Simulation summary

When Zn(Cu) (site 1 of 3) in AgCu3Al6 (#156) (1 out of 12) is calculated with DFT (PBEsol), the density of states within about 0.4 eV of the Fermi level is 0.298 states/eV per atom.

We ran DFT (PBEsol) on BaSrCaTcO6 (#82) and found that its density of states within about 0.4 eV of the Fermi level is 0.532 states/eV per atom and its energy of mixing from Ba2CaTcO6 and Sr2CaTcO6 in the I4/m structure is 6.330 meV/atom.

When Ca substituting for Ba (next to 3 Ba, 12 Mg and 1 Sr) in Ba3SrMg8 (P3m1) (1 in 9) is calculated with r2SCAN+SOC, the density of states within about 0.4 eV of the Fermi level is 0.736 states/eV per atom.

When neutral Vac(Ru) (4-fold site) in CaRu6P4 (#187) (supercell size: 33 atoms) is calculated with HSE06 hybrid DFT, the density of states within about 0.4 eV of the Fermi level is 0.348 states/eV per atom.